{"compound": "CoRhNi4Si6", "space_group": "I4/mmm, tetragonal", "method": "MVS", "spectral reflectance at 589 nm [%]": 49.50, "n at 589 nm": 2.702, "imaginary refractive index (589 nm)": 2.775, "n at 193 nm": 3.359, "imaginary refractive index (193 nm)": 2.006}
{"compound": "Sc2Pd3PtZn3", "space_group": "Cm, monoclinic", "method": "DFT (r2SCAN)", "spectral reflectance at 589 nm [%]": 57.53, "n at 589 nm": 2.345, "imaginary refractive index (589 nm)": 3.301, "n at 193 nm": 1.485, "imaginary refractive index (193 nm)": 2.123}
{"compound": "Ca2AgCu3P4", "space_group": "P-4m2, tetragonal", "system": "Sb atom occupying a P lattice site (Sb_P) (site 3 of 3), 25% Sb", "method": "DFT (LDA)", "spectral reflectance at 589 nm [%]": 43.18, "imaginary refractive index (589 nm)": 2.236, "n at 193 nm": 1.468, "imaginary refractive index (193 nm)": 1.948}
{"compound": "Mg2InCuAl3Ge2", "space_group": "Amm2, orthorhombic", "method": "DFT (r2SCAN)", "spectral reflectance at 589 nm [%]": 68.72, "n at 589 nm": 3.802, "imaginary refractive index (589 nm)": 5.055, "n at 193 nm": 0.473, "imaginary refractive index (193 nm)": 2.296}